First-principles data

## orthorhombic La2Mg4PdPt in Amm2, no. 38
r2SCAN results
volume-normalised absorption cross-section of a small spherical particle in water over 400–700 nm: 21 μm²/μm³
volume-normalised absorption cross-section of a small spherical particle in water over 700–1350 nm: 5.4 μm²/μm³

## monoclinic Tl3YBi2S6 in C2/m, no. 12
r2SCAN+rVV10 results
Y–S nearest-neighbor distance: 2.76 Å
Bi–S nearest-neighbor distance: 2.83 Å
Tl–S nearest-neighbor distance: 3.17 Å

## Y4RhTeSe2 in P2/m
r2SCAN+rVV10 results
Y–Rh nearest-neighbor distance: 2.78 Å
Y–Se nearest-neighbor distance: 2.85 Å
Y–Te nearest-neighbor distance: 3.02 Å

## tetragonal Ni2Pt9Au in P4/mmm, no. 123
r2SCAN results
Ni–Pt nearest-neighbor distance: 2.70 Å
closest Pt–Pt contact distance: 2.71 Å
Pt–Au nearest-neighbor distance: 2.75 Å

## orthorhombic Rb2Li2HfTe4 in C222, no. 21
r2SCAN+rVV10 results
formation energy from the elements: -1.18 eV atom⁻¹

## rhombohedral Sn2SbAs in R3m, no. 160
r2SCAN+rVV10 results
5s orbital population per Sn atom (occupied states): 1.6
Sn 5s-band center vs. EF (occupied states): -6.73 eV
5p orbital population per Sn atom (occupied states): 2.2
5s orbital population per Sb atom (occupied states): 1.7
Sb 5s-band center vs. EF (occupied states): -9.02 eV
5p orbital population per Sb atom (occupied states): 3.3

## orthorhombic Na2MnI2Br2 in Cmmm, no. 65
r2SCAN+U+rVV10 shifted to the HSE06 gap results
refractive index along the a axis at 589 nm: 1.94
RI at 589 nm (along b): 1.91
nc(589 nm): 1.96

## orthorhombic LaYNi2Si4 in Amm2, no. 38
r2SCAN results
average volume per atom: 17.1 Å3/atom

## tetragonal KPb2Cl6 in P42/mnm, no. 136
r2SCAN+rVV10 results
mean Bader charge on potassium atoms: 0.86 e
mean Bader charge on lead atoms: 1.43 e
mean Bader charge on chlorine atoms: -0.62 e

## cubic ZrMoCr4 in F-43m, no. 216
r2SCAN results
remark: With all its spins parallel, the crystal lies 2.7 meV per spin above this order in r2SCAN, which is far less than in the model. So its spins don't follow the model, and none of these values can be relied on
average on-site plus induced spin moment μs per Cr: 0.78 Bohr magnetons

## monoclinic PtAg2Zn6 in C2/c, no. 15
r2SCAN results
Pt–Zn nearest-neighbor distance: 2.57 Å
closest Zn–Zn contact distance: 2.60 Å
Ag–Zn nearest-neighbor distance: 2.68 Å

## orthorhombic La3Co3Cu in Cmcm, no. 63
r2SCAN results
5d orbital population per La atom (occupied states): 2.4
La 5d-band center vs. EF (occupied states): -1.96 eV
4f orbital population per La atom (occupied states): 0.2
La 4f-band center vs. EF (occupied states): -1.50 eV
3d orbital population per Co atom (occupied states): 7.8
Co 3d-band center vs. EF (occupied states): -2.05 eV

## trigonal Lu2Rh3Cd in P-3m1, no. 164
r2SCAN results
volume-normalised absorption cross-section of a small spherical particle in water over 400–700 nm: 21 μm²/μm³
volume-normalised absorption cross-section of a small spherical particle in water over 700–1350 nm: 4.5 μm²/μm³

## tetragonal Sc2FeNiC in P4/mmm, no. 123
r2SCAN results
2p orbital population per C atom (occupied states): 3.5
C 2p-band center vs. EF (occupied states): -3.48 eV

## tetragonal Ni7GaGe2 in I4/mmm, no. 139
r2SCAN results
formation energy from the elements: -0.19 eV atom⁻¹

## monoclinic Zr2Ni6Si in C2/m, no. 12
r2SCAN results
4d orbital population per Zr atom (occupied states): 3.2
Zr 4d-band center vs. EF (occupied states): -2.72 eV
3d orbital population per Ni atom (occupied states): 8.8
Ni 3d-band center vs. EF (occupied states): -2.11 eV
3p orbital population per Si atom (occupied states): 3.2
Si 3p-band center vs. EF (occupied states): -4.52 eV

## rhombohedral CaTi(SO4)3 in R3c, no. 161
r2SCAN results
S–O nearest-neighbor distance: 1.44 Å
Ti–O nearest-neighbor distance: 1.94 Å
Ca–O nearest-neighbor distance: 2.29 Å

## orthorhombic LiSrTa2O6F in Imma, no. 74
r2SCAN shifted to the HSE06 gap results
threshold energy for direct absorption of 1 per micrometer: 5.66 eV
calculated onset energy in excess of the band gap Eg: 0.38 eV
threshold energy for direct absorption of 10 per micrometer: 5.84 eV
absorption coefficient at 589 nm from direct transitions: 0.00 per μm
ideal solar cell efficiency for a 0.5 μm thick absorber with direct absorption only: 0.0 %

## monoclinic Rb3ErTm2Te6 in C2/m, no. 12
r2SCAN+rVV10 results
electron effective mass mn* (density of states): 1.3 m_e
CB effective density of states at 300 K: 3.8e+19 cm⁻³
energy separation to the next conduction band: 0.30 eV
effective mass (holes): 0.51 m_e
valence band DOS mass: 1.1 m_e
NV (300 K): 2.7e+19 cm⁻³

## orthorhombic Rb3Cd2Br3Cl4 in Immm, no. 71
r2SCAN+rVV10 results
effective hole mass parallel to b: 0.68 m_e
hole mass along the a-axis: 22 m_e

## orthorhombic Zr3RhPt2ZnIn2 in Amm2, no. 38
r2SCAN results
mean Bader charge on zirconium atoms: 1.69 e
mean Bader charge on rhodium atoms: -1.23 e
mean Bader charge on platinum atoms: -1.93 e
mean Bader charge on zinc atoms: -0.06 e
mean Bader charge on indium atoms: 0.05 e

## rhombohedral Zr2FeZn3 in R-3m, no. 166
r2SCAN results
average atomic basin volume of zirconium from Bader analysis: 16.4 Å³
average atomic basin volume of iron from Bader analysis: 16.5 Å³
average atomic basin volume of zinc from Bader analysis: 16.1 Å³

## In3GaN4 in Cm
r2SCAN results
elastic modulus c46: -3.3 GPa

## triclinic PtVS4 in P1, no. 1
r2SCAN+rVV10 results
shear elastic modulus: 23.1 GPa
Young's modulus: 58.7 GPa
Poisson ratio: 0.27
density: 5.41 g cm⁻³
bulk modulus under hydrostatic loading: 32.9 GPa
elastic anisotropy index Aᵁ: 5.8